DFT results

* K4AgAuP2 [#8]: PBEsol total energy with respect to the C2/m configuration with 100% unlike-atom pairs 0.571 meV/atom